Computed values

- sigma-17 [001] symmetric tilt boundary on (410) in face-centred cubic Cu: r²SCAN (remark: this method missed its lab check) grain boundary energy 0.984 J/m², excess volume per area 0.25 Å